DFT results

With r²SCAN+rVV10, we obtain for tetragonal Pt3S (I4/mmm) a volumetric mass density of 15.15 g/cm3, a cohesive energy (E_coh) of 5.37 eV per atom and a DOS(EF) of 0.873 per eV per atom.
With r2SCAN, we obtain for the (0001) surface of In6MoO12 (R-3) a surface formation energy of 0.72 J m⁻².
With r2SCAN, we obtain for tetragonal Ni14O15 (I4/m) a volumetric mass density of 6.64 g/cm3, an energy above the convex hull of competing phases of 34 meV per atom, a cohesive energy (E_coh) of 4.84 eV per atom and a DOS(EF) of 0.32 per eV per atom.
Calculations on orthorhombic PbBa3Te4 (Cmcm) with HSE06 yield a calculated bandgap of 2.27 eV.
Calculations on triclinic Zn4BiSb7O16 (P1) with HSE06 yield a calculated bandgap of 3.35 eV.
With r2SCAN, we obtain for triclinic Al16Ba8O31 (P1) a magnetic moment per atom of 0.00 μ_B/atom.
With LDA, we obtain for orthorhombic Ti5Zr4As2 (Pbam) a volume of 17.6 Å³/atom.
Calculations on rhombohedral GaNaSi3As2 (R3m) with r2SCAN yield a magnetic moment per atom of 0.00 μ_B/atom.
Calculations on a (112)-oriented surface of tetragonal Sn2InLi (P4/mmm) with r2SCAN yield a work function of 3.98 eV.
With PBEsol, we obtain for CuNb2C MAX phase a bulk modulus of 194 GPa.
With HSE06, we obtain for cubic HfMg6S8 (Fm-3m) a magnetic moment per atom of 0.00 μ_B/atom.
Calculations on orthorhombic CaLi2B3 (Cmcm) with r2SCAN yield a ratio of the two largest principal plasma energies (smaller/larger) of 0.28, a solar absorptance αs (flat surface) of 56 %, a visible light transmittance of a film 10 nm thick of 68 %, a −ε1/ε2 at 633 nm of 0.90, a reflectivity at 633 nm of 40 % and a 633 nm reflectivity contrast between light polarizations of 68 points.
Calculations on rutile-type ZrO2 (P4_2/mnm) with r²SCAN with independent particles and G0W0's gap, at long wavelengths yield a long-wavelength birefringence in the independent-particle approximation of 0.108 and a n(0) (IPA) of 2.03. In experiments on ZrO2 (baddeleyite, P21/c), the size of the birefringence is 0.07 (greatest minus least index). In experiments on ZrO2 (phase not stated), the refractive index is 2.13.
Calculations on GaAlO3 (R3c) (temperature: 300) with Boltzmann equation in the hybrid HSE06 yield an average lattice thermal conductivity at room temperature from the Boltzmann transport equation (HSE06) of 16.66 W/(m K), a HSE06 lattice thermal conductivity along the least conductive direction at room temperature of 15.6 W/(m K), a max-to-min anisotropy ratio of the phonon thermal conductivity at room temperature from HSE06 BTE calculations of 1.20, a HSE06 mean relative line width of the phonon modes at room temperature from the Peierls-Boltzmann equation of 1.31 % and a coherence (tunnelling) conductivity normalised to total κL at room temperature (HSE06 + BTE) of 2.70 %.
With r2SCAN, we obtain for a (30-31)-oriented surface of hexagonal Ni3Ge (P6_3/mmc) (nonmagnetic calculation) a surface formation energy of 1.91 J m⁻².
With Boltzmann equation in r²SCAN, we obtain for cubic AlCsO2 (Fd-3m) (temperature: 300) a mean phonon thermal conductivity at room temperature calculated with the r2SCAN functional of 4.94 W/(m K), a minimum over directions of the lattice thermal conductivity κl at room temperature from r2SCAN Boltzmann transport of 4.94 W/(m K), a max-to-min anisotropy ratio of the phonon thermal conductivity at room temperature from r²SCAN BTE calculations of 1.00, a r2SCAN BTE mode-averaged phonon linewidth normalized by frequency at room temperature of 5.10 % and a relative coherence contribution to the lattice thermal conductivity at room temperature (BTE, r2SCAN) of 18.46 %.